With r2SCAN, we obtain for Cr3Al2Ge4 [I4/mmm] a mean atomic volume of 17 Å³/atom.
Calculations on orthorhombic BeZn2O3 [Imm2] with r2SCAN yield an ε_elec from r2SCAN of 3.77.
Calculations on rhombohedral IrBiTe6 [R-3] with HSE06 yield a theoretical VBM–CBM gap of 0.0 eV.
With r2SCAN, we obtain for Na6MgBr8 [Fm-3m] a volumetric mass density of 3.25 g/cm^3, an energy above the convex hull of competing phases of 0 meV/atom and a crystal binding energy relative to isolated atoms of 3.05 eV per atom.
With Ziman's formula (on r2SCAN's electron-phonon coupling, with PBEsol's spin-orbit correction), we obtain for tetragonal InAuMg2 [P4/mmm] (spin-orbit: if heavy) a (1/ρ)(dρ/dT) of the phonon-limited resistivity at room temperature in r2SCAN with any SOC correction of 0.345 % per K.
Calculations on orthorhombic WVKO6 [Pnma] with r2SCAN yield a volumetric mass density of 4.85 g/cm^3, an energy above the convex hull of competing phases of 14 meV/atom and a crystal binding energy relative to isolated atoms of 5.81 eV per atom.
With r2SCAN+rVV10, we obtain for trigonal Bi2Mg2Na [P-3m1] a theoretical VBM–CBM gap of 0.0 eV.
With r2SCAN, we obtain for orthorhombic MoNdN3 [Pna21] a volumetric mass density of 7.31 g/cm^3 and an energy above the convex hull of competing phases of 16 meV/atom.